| formula | symmetry | case | functional | remark | result |
|---|---|---|---|---|---|
| amorphous InGaZnO4 of low density (4.75 g/cm³) | - | O atom (neighbours Ga at 1.78 Å (which has 4 O), Zn at 2.03 Å (4 O), In at 2.07 Å (4 O)), defect-free, quenched sample 3, 1 eV broadening, energy scale calibrated to ZnO's measured peak | r2SCAN with half a core hole | such values missed their lab check; a learned potential made the glass | O K-edge absorption onset at a cross section of 0.25 Mb 531.79 eV; centre of gravity of the oxygen K-edge X-ray absorption spectrum over 528–548 eV 539.01 eV; energy of the 1st of 4 peaks in the oxygen K-edge X-ray absorption spectrum 533.7 eV; O K-edge absorption peak energy (2nd of 4 peaks) 536.1 eV; O K-edge XANES peak position (peak 3 of 4) 537.5 eV; E_peak (O K-edge XAS, peak 4 of 4) 544.2 eV |
| gaseous InMe3(py) | - | name: trimethyl(pyridine)indium | binary-encounter-Bethe (BEB) theory on Hartree-Fock orbitals with an ωB97M-V threshold | not checked against measurements | electron-impact ionisation rate coefficient for Maxwellian electrons at kT = 2 eV 8.7e-16 m³/s; electron-impact ionisation rate coefficient for Maxwellian electrons at kT = 3 eV 6e-15 m³/s; electron-impact ionisation rate coefficient for Maxwellian electrons at kT = 5 eV 3.5e-14 m³/s; electron-impact ionisation rate coefficient for Maxwellian electrons at kT = 10 eV 1.8e-13 m³/s |
| EtOH adsorbed on bare InP(110) | - | not dissociated, surface concentration 0.68E14 cm-2 | ωB97M-V//r2SCAN+rVV10 | the same calculation in r2SCAN+rVV10 missed its lab check | adsorption energy E_ads (negative = exothermic) -1.09 eV |
| conversion of Al(CH₃)* + H* to Al* + CH₄* over Al₃Ta(110) with Al termination | - | - | optB88-vdW//rev-vdW-DF2 | the same calculation in rev-vdW-DF2 missed its lab check; a lower minimum lies just before the saddle | Ea relative to separately adsorbed reactants 1.43 eV |
| monoclinic HfO₂ | P2₁/c, #14 | copper at an interstitial site, charge +2, spin 1/2, about Ci symmetry, nucleus: Hf with 7 O at 2.02 to 2.29 Å, 3.29 Å from the atom with the most spin, mean of 2 alike | DFT-HSE06 | hardly checked against measurements for such a metal; the isotropic part lacks core polarization | ¹⁷⁷Hf principal hyperfine coupling constant (smallest in magnitude) -1.75 MHz; ¹⁷⁷Hf principal hyperfine coupling constant (middle by magnitude) -1.92 MHz; hafnium-177 hyperfine interaction tensor eigenvalue farthest from zero -1.98 MHz |
| a-SiO₂ with a low mass density | - | reaction Si-O + HF → Si-F + H-O of one molecule with one Si-O bond, attack on Si bonded to 4 O, cleaving one typical 1.61 Å bond to O that bridges 2 Si at 146° | PBE0-D3(BJ) on r2SCAN+rVV10 geometries | the same calculation in r2SCAN+rVV10 missed its lab check on reaction energies; the glass is a bond-switching model; the attacked bond doesn't fully break | energy change on reaction, starting from the free gas and the gas-free glass (negative when favoured) 0.35 eV |
| polar orthorhombic Hf₀.₅Zr₀.₅O₂ with Ti substituting for 6.25% of the cations | - | (111) film, 0% biaxial strain, Hf₁₅Zr₁₅Ti₂O₆₄ SQS cell, homogeneous polarization switching with polar and spacer layers interchanged | DFT (LDA) | not checked against measurements | ΔE(reversed − initial), same dopant site occupancy -0.1 meV per formula unit; ferroelectric polarization Ps along c, half of the total reversal 2P_s 57.3 μC cm⁻² |
| Ge-monolayer-covered Si(001)-(2×1), H-terminated except at the reaction site | - | reaction SiH2* → Si* + H2(g) (elimination from an adsorbed fragment; the group's H leaves with one of its own H atoms) bridging neighbouring atoms of two dimers in one row (Ge and Ge), 2.36 nm² slab cell | RPBE//r2SCAN+rVV10 | not checked against measurements | forward reaction barrier, Ea,fwd 1.87 eV; reverse reaction barrier relative to the adsorbed product state 0.92 eV |
| gas-phase dissociative ionization e⁻ + GeMe2(vinyl) → GeMe2 + C2H3⁺ + 2 e⁻ | - | - | PBE0-D3(BJ)//ωB97X-D3(BJ) | not checked against measurements; a structure keeps a stray imaginary mode | thermochemical threshold Eth(0 K) 11.22 eV |
| clean ruthenium (0001) surface | - | reaction [C4H9N]H* + HfCp(NMe2)3 → [C4H9N]Hf(C5H5)(NMe2)2* + HNMe2 (HfCp(NMe2)3 = (cyclopentadienyl)tris(dimethylamido)hafnium) at a full inhibitor layer of butylamine (bound by BuNH2 → C4H10N* + ½ H2; 2.5 per nm²), 1.57 nm² supercell, gas pressure 10 Pa | transition-state theory on r2SCAN+rVV10 | not checked against measurements; an unconfirmed saddle; with estimated vibrations | log₁₀ of the Arrhenius prefactor for the surface reaction starting from the adsorbed state, in s⁻¹, at 250 °C 8.4; log10 k_fwd (k_fwd in s⁻¹, adsorbed reactant) at 250 °C -3.0 |
| HF-promoted Si–N hydrolysis of the silicon nitride model cluster Si(NH₂)₂F-NHSiH₃ in water | - | 3 additional explicit water molecules, 1 M etchant, associative mechanism | r2SCAN-D4/SMD//B3LYP-D4 | this method missed its lab check | G(reactant complex) − G(separated reactants) at 25 °C 10.9 kJ/mol; G_rel of the 1st TS (forming Si–O bond, 25 °C, zero at separated reactants) 25.4 kJ/mol; Gibbs free energy of the first intermediate (adduct) relative to the separated reactants at 25 °C -10.4 kJ/mol; ΔG(separated reactants → TS2) at 25 °C with 3 H transfers in TS2 9.7 kJ/mol; ΔG(separated reactants → adduct Int2) at 25 °C -26.1 kJ/mol; ΔG‡ of TS3 (step with 2 H transfers) with respect to the separated reactants at 25 °C -26.4 kJ/mol |
| NiAl | Pm-3m | Ti on Ni's site | RPBE | not checked against measurements; it's magnetic in only some functionals | ΔEf relative to the most stable Ti site (Ni-rich limit set by E_f = 0 for a native defect) 2.32 eV; ΔEf relative to the most stable Ti site (Al-rich limit set by E_f = 0 for a native defect) 0.50 eV; E_f − E_f,min for Ti sites at mid-range chemical potentials 1.41 eV |
| the reaction OC(O)C(O)O* → OC(O)CO* + O* on Cu(111) | - | - | harmonic transition-state theory on RPBE//rev-vdW-DF2 | - | log10 of the forward rate constant in s⁻¹ at 200 °C -0.9; log10 of the forward rate constant in s⁻¹ at 300 °C 1.5; log10 of the forward rate constant in s⁻¹ at 400 °C 3.1; log10 kb (s⁻¹ per site, unit coverages) at 300 °C 9.3 |
| loss of NH₂ from gas-phase WCl₄(NH₂)⁺ to form WCl₄⁺ | - | - | ωB97M-V//ωB97X-D3(BJ) | not checked against measurements | dissociation energy (T = 0 K) 2.77 eV |
| In-Ga-Zn oxide (amorphous, 3:1:2 metal atomic ratio) | - | O atom (neighbours Ga at 1.96 Å (which has 5 O), In at 2.04 Å (5 O), In at 2.20 Å (5 O), In at 2.24 Å (6 O)), 1 eV broadening applied, energies calibrated with the experimental ZnO peak, for defect-free quenched realization 4 after reorganising to a lower-energy structure | r2SCAN with half a core hole | such values missed their lab check; a learned potential made the glass | O K-edge absorption onset at a cross section of 0.25 Mb 531.86 eV; centre of gravity of the oxygen K-edge X-ray absorption spectrum over 528–548 eV 538.72 eV; energy of the 1st of 4 peaks in the oxygen K-edge X-ray absorption spectrum 533.5 eV; O K-edge absorption peak energy (2nd of 4 peaks) 535.5 eV; O K-edge XANES peak position (peak 3 of 4) 538.1 eV; E_peak (O K-edge XAS, peak 4 of 4) 540.0 eV |
| TaN | P6̄m2, #187 | WC-type crystal, 1D strain normal to (0001), transverse cell dimensions held constant | DFT-r2SCAN | - | longitudinal elastic constant CL in the small-strain limit 864 GPa |